Compound & Case & Theory & Remark & Result \\
\hline
Cl/NH-terminated β-Si3N4(0001) (6.0 Cl/nm², 6.0 NH/nm²) & etch step (*N)2(*NH)SiCl + HF(g) + H2O(g) → (*N)2SiClF + *NH2 + H2O(g) (HF breaking the Si-N back bond (to *NH), with H2O as the proton's relay), cell area 1.50 nm² & rev-vdW-DF2//r²SCAN+rVV10 & r2SCAN+rVV10 missed its lab check on barriers; a lower path may exist; the path runs on past a lower adduct & E(TS) − E(adsorbed reactants) 2.12 eV; transition state energy E_TS referenced to the free reactants 1.45 eV; activation energy E_a of the reverse reaction from an intermediate 1.18 eV \\
hydroxylated α-cristobalite SiO2(101) with 4.9 single silanols per nm² & reaction O-Ni(acac)* + H2O → O-Ni(OH)* + Hacac (co-reactant's ligand exchange; following O-H* + Ni(acac)2 → O-Ni(acac)* + Hacac; the grafted Ni is bonded to one O and one OH of the surface), 1.63 nm² supercell & HSE06-D3(BJ)//r²SCAN+rVV10 & r2SCAN+rVV10 missed its lab check on barriers; the saddle may be that of another motion & surface reaction barrier from the adsorbed reactant, E_act 1.84 eV; relative energy of the transition state (zero = separated reactants) 1.05 eV; energy barrier of the reverse surface reaction, from adsorbed products 0.38 eV; overall reaction barrier, maximum energy rise from any state to a subsequent state, including product desorption 2.39 eV \\
H-Ge(110) surface with each top Ge atom singly terminated & etch step (*Ge)(*GeH)2Ge• + BCl3(g) → (*Ge)(*GeH)2GeCl + BCl2(g) (the dangling bond taking Cl from BCl3), cell area 1.36 nm² & HSE06-D3(BJ)//r²SCAN+rVV10 & this method missed its lab check on barriers; semilocal DFT tends to lower or remove radicals' barriers & E(TS) − E(adsorbed reactants) 1.36 eV; transition state energy E_TS referenced to the free reactants 0.93 eV; effective barrier (largest energy rise from an earlier to a later state along the pathway, including desorption) 1.68 eV \\
H/Ge(001)-(2×1), H-covered everywhere but the reaction site & reaction SiH2Cl2(g) → SiH2Cl* + Cl* (dissociative adsorption; SiH2Cl goes to the Ge atom and Cl to the B atom) at the two atoms of one dimer (bare Ge and bare B), 2.56 nm² supercell & HSE06-D3(BJ)//r²SCAN+rVV10 & r2SCAN+rVV10 missed its lab check on barriers & surface reaction barrier from the adsorbed reactant, E_act 0.46 eV; relative energy of the transition state (zero = separated reactants) -0.08 eV; overall activation energy, largest rise from any state to a later one 0.46 eV \\
Si(110), with one F on each top Si atom & etch step (*Si)(*SiF)2SiF + HCl(g) → (*Si)(*SiF)SiClF + *SiHF (HCl breaking the Si-Si chain bond), 1.25 nm² cell & r²SCAN+rVV10 & this method missed its lab check on barriers & E(TS) − E(adsorbed reactants) 1.83 eV; transition state energy E_TS referenced to the free reactants 1.59 eV; reverse activation energy 1.51 eV; overall activation energy (maximum energy increase from any state to any subsequent state) 1.83 eV \\
clean InAs(001)-β2(2×4) & reaction GaCl3(g) → GaCl2* + Cl* (dissociative adsorption) at the two atoms of one dimer (bare As and bare As), the dimer is a top one, 2.96 nm² cell & RPBE//r²SCAN+rVV10 & r2SCAN+rVV10 missed its lab check on barriers; a lower path may exist & surface reaction barrier from the adsorbed reactant, E_act 1.67 eV; relative energy of the transition state (zero = separated reactants) 0.92 eV; reverse activation energy 0.01 eV \\
Si0.5Ge0.5(100)-(2×1), with one Cl on each dimer atom & etch step H(g) → H (on the site's neighbour Si), with none of the surface's bonds parted (the first reaction of H• near the Si-Si back bond of (*Si)2SiCl2; once the site has reacted with 1 Cl2), near the site: one Si that starts bonded to Si at 2.33, Si at 2.35, Si at 2.35 and Ge at 2.41 Å, 1.22 nm² cell & rev-vdW-DF2//r²SCAN+rVV10 & r2SCAN+rVV10 missed its lab check on barriers; another bond may react more easily; includes the strain of a crowded layer; one random arrangement of the alloy; semilocal DFT tends to lower or remove radicals' barriers; the saddle may be that of another motion & E(TS) − E(adsorbed reactants) 0.10 eV; transition state energy E_TS referenced to the free reactants 0.03 eV; reverse activation energy 0.99 eV; overall activation energy (maximum energy increase from any state to any subsequent state) 0.10 eV \\